Simulation summary

CHCC(ads) → CCC(ads) + H(ads) on the Mo(111) surface
functional: rev-vdW-DF2
remark: this method missed its lab check
transition-state energy relative to the adsorbed reactant: 1.24 eV

interstitial O in a stack of monoclinic HfO2(010) between Mo(110) electrodes with 5.6 more O per nm², 1.3 Å from the outermost atomic plane of the electrode at interface 1, 9.4×10¹³ cm⁻²
functional: r2SCAN
remark: one site in one model; not checked against measurements
formation energy at the metal gate Fermi level, chemical potential from O2 molecules: -3.90 eV

amorphous Ga-Zn oxide (Ga:Zn = 5:1), O atom (of a hydroxyl; neighbours Ga at 1.82 Å (which has 4 O), Ga at 1.97 Å (6 O); H at 0.979 Å; 0.98 Å from the defect) at interstitial H (charge +1; as a hydroxyl; nearest metals Ga at 2.3 Å, Ga at 2.4 Å, Ga at 2.5 Å, Ga at 2.5 Å and Ga at 3.1 Å)
functional: LAK ΔSCF on r²SCAN geometries
remark: a learned potential made the glass; without the cell's charged background, about 0.2 eV higher per unit of positive charge
ΔEB(O 1s) with respect to the pristine-film O average: 1.30 eV

hydrogenated amorphous silicon nitride (SiN:H) with 20% H (modelled as Si44N62H26), one Xe atom, at one cell's lowest site, centred 2.87 Å from the nearest atom of the undisturbed glass, closest contact Xe to H 2.88 Å, at rest
functional: r²SCAN+rVV10
remark: the glass is a bond-switching model
harmonic vibrational frequency of the guest's highest mode with the glass atoms frozen: 50 cm^-1
harmonic vibrational frequency of the guest's 2nd highest mode with the glass atoms frozen: 30 cm^-1
3rd highest harmonic eigenfrequency of the guest with the glass immobilised: 20 cm^-1

a free-standing (100) film of 6 cation layers cut from polar orthorhombic (Pca21) Hf0.5Zr0.5O2, polar axis c, Hf and Zr in alternate planes, with 3 H2O taken up on each face per 26 Å² cell
functional: PBEsol on r²SCAN+rVV10 geometries
remark: not checked against measurements
total energy referenced to the bulk monoclinic (P21/c) crystal and isolated H2O molecules at T = 0 K: -96.9 meV per cation
bulk energy difference ΔE, parent phase minus monoclinic (P21/c) phase: 55.2 meV per cation

the gas-phase reaction Sn(dmap)2 → Sn(dmap) + dmap, dmap: 1-dimethylamino-2-propoxo
functional: a collision-limit estimate on PBE0-D3(BJ)
remark: not checked against measurements
maximum possible log10 k∞ at 200 °C, k∞ in s⁻¹: -18.5
maximum possible log10 k∞ at 300 °C, k∞ in s⁻¹: -11.5
maximum possible log10 k∞ at 400 °C, k∞ in s⁻¹: -6.5

bare Cu(111), ordered monolayer of the carboxylic acid C13H26O2 (R-COOH → RCOO* + ½ H2, R = dodecyl), 3.64 molecules per nm², 1 per cell
functional: BEEF-vdW on rev-vdW-DF2 geometries
remark: this kind of calculation missed its lab check; such changes were mostly too negative
work function difference (coated minus uncoated): -0.79 eV

free pair of neutral helium and zinc atoms, lowest-energy spin-unrestricted solution found
functional: scalar-relativistic r²SCAN
⟨S**2⟩ at r = 0.6 Å: 0.00
⟨S**2⟩ at r = 0.7 Å: 0.00
⟨S**2⟩ at r = 0.8 Å: 0.00
⟨S**2⟩ at r = 0.9 Å: 0.00
⟨S**2⟩ at r = 1 Å: 0.00
⟨S**2⟩ at r = 1.1 Å: 0.00

baddeleyite (ZrO2), Cr_i migration, path: the lowest for long-range travel along one line, charge +3
functional: PBEsol
remark: not checked against measurements
migration energy: 2.11 eV

the aqueous cleavage of the Si-O bond of SiH(OH)2-OSiH3 (a cluster model of hydrogen silsesquioxane) by HF with H3O⁺, 3 further explicit waters, etchant at 1 mol/L, its parts already together, associative path
functional: PBE0-D3(BJ)/SMD//B3LYP-D4
remark: this method missed its lab check; in ωB97M-V/SMD it lies below a neighboring minimum, so is no barrier from that side
ΔG(TS3, Si–O cleavage) vs. separated reactants at 25 °C: 38.1 kJ/mol

clean cobalt (0001) surface, reaction [C2H5O]* + MoO2Cl2 → Cl* + [C2H5O]MoO2Cl at a full inhibitor layer of ethanol (bound by EtOH → C2H5O* + ½ H2; 5.4 per nm²), 1.47 nm² slab cell, gas phase at 10 Pa
functional: transition-state theory on rev-vdW-DF2//r²SCAN+rVV10
remark: not checked against measurements; from a constrained structure, not a true saddle; the adsorbed precursor is ionized, so this holds only at about one per cell; the top may be a constrained point on the way into the layer; with estimated vibrations
Arrhenius activation energy of the reaction from the adsorbed state at 400 °C: 0.69 eV
log10 of the first-order rate constant for reaction of the adsorbed species, in s⁻¹, at 400 °C: 7.6

the aqueous cleavage of the Ge-O bond of GeH2(GeH3)-OH (a cluster model of germanium) by HF, 3 further explicit waters, etchant at 1 mol/L, associative path
functional: PBE0-D3(BJ)/SMD//B3LYP-D4
remark: this method missed its lab check; the change with temperature is unreliable
common logarithm of the transition-state theory (TST) rate per bond per second in 1 molar etchant at 80 °C: 1.9

free pair of neutral lithium and scandium atoms, lowest-energy spin-unrestricted solution found
functional: scalar-relativistic r²SCAN
⟨S**2⟩ at r = 2.2 Å: 2.26
⟨S**2⟩ at r = 2.4 Å: 2.27

amorphous Al2O3 film surface with an areal OH density of 7.2/nm², reaction O-H* + MoO2Cl2 → O-MoO2Cl* + HCl at a full inhibitor layer of 1,3-diisopropylimidazol-2-ylidene (bound by IiPr → IiPr*; 0.9 per nm²), 1.11 nm² slab cell, gas phase at 10 Pa
functional: transition-state theory on optB88-vdW//r²SCAN+rVV10
remark: not checked against measurements; one patch of a glass that a learned potential made; the slab has a lower form; with estimated vibrations
Arrhenius activation energy of the reaction from the adsorbed state at 400 °C: 0.71 eV
log10 of the first-order rate constant for reaction of the adsorbed species, in s⁻¹, at 400 °C: 7.9
log10(k_rev/s⁻¹) at 400 °C: 7.4
Arrhenius activation energy of the gaseous product's desorption step, 400 °C: 0.70 eV
log10 of the first-order rate constant for desorption of the gaseous product in s⁻¹ at 400 °C: 9.9
log10 of the reaction probability at 400 °C: 0.0

the gas-phase reaction Al(C2H5)Cl2 → AlHCl2 + C2H4
functional: PBE0-D3(BJ)
remark: the same calculation in ωB97M-V missed its lab check
ΔH_rxn at 298 K: 144.6 kJ/mol
reaction entropy change, ΔSr, at 298 K and 1 bar: 140 J/(mol K)

the reaction O3* → O2* + O* on Ru(0001) precovered with 1.3 (EtCp) per nm², 1.59 nm² cell
functional: RPBE//rev-vdW-DF2
remark: an adsorbed state may be short-lived; only a state on top of the layer, and a chemisorbed one may have been missed; no saddle, as the path falls straight to the products; a reactant or product has no intact minimum; further bonds break past the saddle
energy of the highest point on the proposed reaction path with respect to the isolated adsorbed products: 1.67 eV

Ga-Zn-O in the amorphous phase (Ga:Zn at. ratio 1:5), random atom, free of defects
functional: HSE06 ΔSCF on r²SCAN geometries
remark: not checked against measurements; a learned potential made the glass
highest Zn 2p core-level shift among 4 sites, relative to the mean Zn 2p binding energy of the defect-free film: 0.89 eV
dispersion (1 s.d.) of zinc 2p core-level shifts among 4 sites: 0.49 eV

the asymmetric 51.7° grain boundary (6 -8 5)/(2 0 -1) (Σ25) in fluorite NiSi2
functional: RPBE
remark: not checked against measurements
grain boundary energy per unit area: 0.91 J/m2

α-cristobalite SiO2(101) terminated by 4.9 non-geminal single silanol groups per nm², reaction O-H* + SiPh(OMe)3 → O-SiPh(OMe)2* + MeOH (first ligand exchange), 1.63 nm² simulation cell
functional: RPBE//r²SCAN+rVV10
remark: not checked against measurements
adsorption energy prior to reaction, negative for binding: 0.05 eV
overall reaction energy, from separated reactants to separated products: -0.09 eV
E(separated products, best site found) − E(separated reactants): -0.17 eV
reaction energy ΔE, separated reactants → adsorbed products (before desorption): -0.13 eV
desorption energy of the gaseous product: 0.04 eV

reaction Al(Cp)* → Al* + (Cp)* on Al/Rh-terminated RhAl(110)
functional: rev-vdW-DF2
remark: this method missed its lab check; DFT didn't follow the whole path
transition-state energy relative to the adsorbed reactant: 0.96 eV
transition-state energy relative to the gas-phase reactant: -2.14 eV

cleavage of CH2CN* into CH2* and CN* on IrSi(011) terminated by Si (axis convention b < a < c)
functional: harmonic transition-state theory on r²SCAN+rVV10//rev-vdW-DF2
remark: the same calculation in rev-vdW-DF2 missed its lab check on barriers; the barrier may be far too high, as the path may not begin at the reactant's lowest pose
log10 kf(200 °C) in s⁻¹: -3.9
log10 kf(300 °C) in s⁻¹: -1.0
log10 kf(400 °C) in s⁻¹: 1.0
common logarithm of the rate constant of the back reaction in s⁻¹ per site, at 300 °C and unit coverages: 3.5

extra Mg atom in ordinary-density amorphous SiO2 built by bond switching, charge state +2, averaged over cells
functional: HSE06 on r²SCAN geometries
remark: not checked against measurements; the glass is a bond-switching model
barrier for 10 Å migration out of its deepest site: 1.18 eV

P at the Ru(0001)/TiN(111) coincidence interface with N-terminated TiN, one solute atom per 1.01 nm², with TiN strained 0.3% and 0.3% to fit a 16:13 surface-cell match at 13.9° rotation
functional: r2SCAN
remark: not checked against measurements; an idealized interface, with no sites tried inside the TiN
free-surface segregation energy of a solute from a substitutional site in bulk Ru to the Ru fracture surface (negative if bound): -2.60 eV

gaseous Ru(acac)(CO)2, name: (acetylacetonato)dicarbonylruthenium
functional: r²SCAN-D4//ωB97X-D3(BJ)
remark: not checked against measurements
first vertical ionization energy: 8.12 eV
first adiabatic ionization energy: 7.53 eV
vertical electron affinity (VEA): 1.79 eV
EA_ad: 1.99 eV
anion VDE: 2.10 eV

LuRh (Pm-3m), r2SCAN structure
functional: HSE06 + Boltzmann transport with a constant mean free path
remark: the same calculation in r2SCAN missed its lab check; the mean Hall coefficient's sign depends on the scattering that is assumed
Hall carrier concentration nH at 295 K (from the magnitude of the mean RH): 12.0 ×10²² cm⁻³
Hall mobility at 295 K divided by the mean free path in nm: 0.320 cm²/Vs

MgZn2-type ZrOs2, relaxed using the r2SCAN functional
functional: LAK
⟨vF⟩: 2.95 ×10⁵ m/s

gaseous W(NO)⁻, triplet, anion of: nitrosyltungsten
functional: ωB97X-D3(BJ)
remark: a ground state's spin is unsure
net atomic charge of tungsten in the Hirshfeld scheme: -0.41 e
Hirshfeld charge on the nitrosyl ligand: -0.59 e
Hirshfeld atomic spin population of tungsten: 2.43
Hirshfeld spin population on the nitrosyl ligand: -0.43

[In(C2F3O2)(H2O)5]²⁺ in aqueous solution, octahedral, singlet, ligand bound by 1 carboxyl O; ligand, in any protonation state: trifluoroacetate
functional: ωB97M-V/SMD//B3LYP-D4 with 12 explicit outer waters
intrinsic atomic orbital charge summed over the explicit outer waters: 0.79 e

4H-SiC, carbon divacancy, 4H polytype, charge -1, spin 1/2, on the quasi-cubic site of C and the quasi-cubic site of C, about C1 symmetry, nucleus: C with 4 Si at 1.88 to 1.90 Å, 1.88 Å from the atom with the most spin
functional: PBEsol on HSE06 geometries
isotropic ¹³C hyperfine coupling constant: 13.2 MHz
dipolar ¹³C hyperfine coupling constant T (A∥ = a_iso + 2T): 3.22 MHz
spin density integrated over the atom's Voronoi cell: 0.037 electrons

Mg (#229)
functional: PBEsol
remark: not checked against measurements; the phonons aren't converged; the lattice has imaginary phonons at 295 K in one or more functionals
ρ₀λ figure of merit in the constant-mean-free-path approximation: 8.39 ×10⁻¹⁶ Ω m²

amorphous organosilicate dielectric (SiCOH) containing one -CH3 group per silicon atom (simulated as Si22C22O33H66), reaction Si-CH3 + NH3 → Si-NH2 + CH4 of one molecule with one Si-CH3 bond, attack on Si bonded to 3 O and 1 C, cleaving one 1.84 Å bond to C that carries 3 H and 1 Si, at 110°, 112° and 112° to that bond, site chosen for low product energy
functional: r²SCAN+rVV10
remark: this method missed its lab check on reaction energies; the glass is a bond-switching model
reaction energy ΔE (from the isolated molecule and bare glass, byproduct released as gas, negative if favorable): -0.80 eV

H atom transfer from adsorbed CH3NH2 to the Al-terminated Al3Ti(110) surface, leaving CH3NH*
functional: rev-vdW-DF2
remark: this method missed its lab check
transition-state energy relative to the adsorbed reactant: 1.17 eV
transition-state energy relative to the gas-phase reactant: 0.13 eV